[r2SCAN meta-GGA] MnFe₁₅ (Pm3̄m, #221): DOS near EF (about ±0.4 eV) = 0.784 states/eV per atom, DOS spin polarization near EF = -60.33 %, highest spin moment of any atom = 3.367 μ_B
[MS1] GaBP₂ (Pmc2₁, #26), neutral native Ga interstitial (Gaᵢ), supercell of 32 atoms: cell spin magnetic moment = 1 μ_B, highest spin moment of any atom = 0.204 μ_B
[HSE06 hybrid DFT] AlTiNbO₆ (Cc, #9), Al-site Cd (Cd_Al), 1 out of 4: calculated largest energy gap near the Fermi level = 2.748 eV, calculated energy gap between occupied and unoccupied states = 2.748 eV, cell spin magnetic moment = 1 μ_B, highest spin moment of any atom = 0.760 μ_B
[TASK] CeTeCl, (001)-oriented slab, thickness: approx. 8 Å: vacuum work function = 4.9 eV
[r2SCAN meta-GGA] MgLa₂Ir₃Ga₄ (P4̄m2, #115): cell length a = 4.206 Å, lattice constant c = 11.06 Å, ρ = 9.829 g/cm3, avg. NN distance rNN = 2.690 Å, mean bond length at the Ir site for 5-fold coordination = 2.592 Å
[DFT (PBEsol)] CdSn4Te5 (I4), (110) surface, 20.9 Å film: ionization potential (IP) = 4.3 eV
[BEEF-vdW] Mg₂VI₆ (P1̄, #2), I-site Cl (Cl_I) (next to 3 Mg), 1 out of 24: substitution energy E_sub = -1.0 eV
[r2SCAN+D3(BJ)-ATM] alpha-Si₃N₄, Si-site Te (Te_Si) (site 2 of 2), 1 out of 12: substitution energy E_sub = 8.6 eV